{"formula": "a single Sn adatom on Ta(100)", "xc": "DFT (PBEsol)", "remark": "the same calculation in r2SCAN+rVV10 missed its lab check on metal adatoms", "adsorption energy from the free atom (negative if bound) [eV]": -5.344}
{"formula": "Ni adatom on Al(100)", "xc": "RPBE", "remark": "the same calculation in r2SCAN+rVV10 missed its lab check on metal adatoms; the adatom is metastable, as it's lower once it enters or rearranges the surface", "adsorption energy from the free atom (negative if bound) [eV]": -4.840}
{"formula": "isolated Pt adatom on Cu(111) under 1.5% biaxial tensile strain", "xc": "r2SCAN+rVV10", "remark": "this method missed its lab check on metal adatoms", "adsorption energy from the free atom (negative if bound) [eV]": -4.757}